crystal  symmetry  method  formation enthalpy [eV/atom]
Ca-Ir-Sn compound Ca$_{3}$Ir$_{4}$Sn$_{4}$  I$\bar{4}$3m, no. 217  r²SCAN  -0.6
GaLiGeO$_{4}$  R$\bar{3}$, no. 148  r²SCAN  -2.0
TaOBrCl$_{2}$  C2/m, no. 12  r2SCAN+rVV10  -1.9
Na3B7O12  P-1  r²SCAN  -2.5
lanthanum protactinium telluride (LaPaTe$_{4}$)  P2$_{1}$/m, no. 11  r2SCAN+rVV10  -1.3
TlNi3O6  C2/m  r2SCAN+U  -0.9
Rb2HPO4  P21  r²SCAN  -2.2
Mo-Mn-Al compound MoMnAl$_{2}$  P4mm, no. 99  r²SCAN  -0.1
titanium iron antimonide (TiFeSb)  Pnma, no. 62  r²SCAN  -0.3
protactinium beryllium boride (Pa$_{2}$BeB$_{10}$)  Pbam, no. 55  r²SCAN  -0.5
thallium cobalt chloride (Tl$_{5}$CoCl$_{8}$)  I$\bar{4}$m2, no. 119  r2SCAN+U+rVV10  -1.0
UCs₃I₆  No. 84  r2SCAN+U  -1.6
C$_{18}$H$_{14}$Cl$_{2}$N$_{2}$Zn  P$\bar{1}$, no. 2  r2SCAN+rVV10  -0.1
Y-Sc-Mg compound YSc$_{2}$Mg$_{3}$  P4/mmm, no. 123  r²SCAN  -0.1
SrLaPt2  P21/m  r²SCAN  -1.1
ordered Ba$_{2}$SiTe$_{2.5}$Se$_{1.5}$  P1, no. 1  r2SCAN+rVV10  -1.5
Mn-Fe compound Mn$_{2}$Fe  P$\bar{6}$2m, no. 189  r²SCAN  0.2
rubidium gallium arsenide (RbGaAs)  C2/m, no. 12  r2SCAN+rVV10  -0.5
yttrium silver hafnium telluride (Y$_{3}$Ag$_{3}$HfTe$_{8}$)  R$\bar{3}$m, no. 166  r2SCAN+rVV10  -1.0
LiFe(SeO3)2  I-42d  r2SCAN+U  -1.4
Pu$_{2}$Na$_{3}$SbSe$_{6}$  C2/m, no. 12  r2SCAN+rVV10  -1.4
C$_{2}$HN$_{3}$PbS  Pbca, no. 61  r2SCAN+rVV10  0.0
nickel tin germanide (Ni$_{9}$SnGe$_{2}$)  P4/mmm, no. 123  r²SCAN  -0.2
Ba2PtAu3Sn4  P-4m2  r²SCAN  -0.7